Within HISS, a Ga vacancy near the interface of SiO2 on GaN(1-100) (6.3 Å into the GaN from interface 1, at a site bonded to 4 N) (remark: one site in one model; the same calculation in HSE06 missed its lab check) is found to have a Hubbard U of the defect level, U_eff, with q = -1 as the middle charge state of 0.59 eV and a Hubbard U of the defect level, U_eff, with q = -2 as the middle charge state of 0.52 eV.